Sm₂MgSe₄ in Fd3̄m, (100) slab by r2SCAN => surface energy γ 0.51 J m-2
NaBiO₃ (sodium bismuthate) in Pnma by r2SCAN => energy of the next band above the CBM at the same k-point, relative to the CBM 1.86 eV, minimum VB1–VB2 splitting over states near the VBM 0.00 eV, lowest hole effective mass in any crystal direction 3.93 m_0, hole effective mass in the heaviest direction 8.81 m_0, energy separation between the VBM and the opposite-spin valence band edge 0.00 eV, splitting between the top two valence bands at the VBM 0.04 eV